{"compound": "SnNiCuAg", "system": "(110)-cut slab, ~9 Å thick, outermost Sn replaced by Sb", "method": "DFT (PBE)", "mean nearest-neighbour distance [Å]": 2.607, "out-of-plane distance between the outermost atoms [Å]": 7.502, "distance from a substituted site to the nearest host atom in the film [Å]": 2.636}
{"compound": "(100)-oriented orthorhombic MoHfO₅ surface", "space_group": "Pmn2₁", "system": "7.7 Å thick film", "method": "DFT (PBEsol)", "mean nearest-neighbour distance [Å]": 1.857, "separation of the film's two opposite outermost atomic planes [Å]": 8.016, "minimum interatomic distance [Å]": 1.682}
{"compound": "(100)-oriented orthorhombic NiTiSi₂ surface", "space_group": "Pmn2₁", "system": "7.6 Å thick film", "method": "DFT (PBEsol)", "mean nearest-neighbour distance [Å]": 2.379, "separation of the film's two opposite outermost atomic planes [Å]": 5.942, "minimum interatomic distance [Å]": 2.291}
{"compound": "(110)-oriented tetragonal Al₂RuCo surface", "space_group": "P4/mmm", "system": "6.2 Å thick film", "method": "DFT (PBEsol)", "mean nearest-neighbour distance [Å]": 2.473, "separation of the film's two opposite outermost atomic planes [Å]": 4.155, "minimum interatomic distance [Å]": 2.399}
{"compound": "LaMnAs", "system": "(100) film, about 8 Å thick (on the ordered crystal's own axes), with Y for the outermost La", "method": "DFT (PBEsol)", "mean nearest-neighbour distance [Å]": 2.502, "out-of-plane distance between the outermost atoms [Å]": 6.021, "distance from a substituted site to the nearest host atom in the film [Å]": 2.799}
{"compound": "Ni2GaAs", "space_group": "Pmn21", "system": "(100) surface, 3.5 Å film", "method": "DFT (PBE)", "mean nearest-neighbour distance [Å]": 2.354, "separation of the film's two opposite outermost atomic planes [Å]": 2.604, "minimum interatomic distance [Å]": 2.335}
{"compound": "BeAlB", "system": "(110) film, about 9 Å thick, with Tl for the outermost Al", "method": "DFT (PBEsol)", "mean nearest-neighbour distance [Å]": 2.123, "out-of-plane distance between the outermost atoms [Å]": 8.547, "distance from a substituted site to the nearest host atom in the film [Å]": 2.489}
{"compound": "Ge3C", "space_group": "P63mc", "system": "(10-10) surface, 6.2 Å film", "method": "DFT (PBEsol)", "mean nearest-neighbour distance [Å]": 2.105, "separation of the film's two opposite outermost atomic planes [Å]": 5.358, "minimum interatomic distance [Å]": 1.862}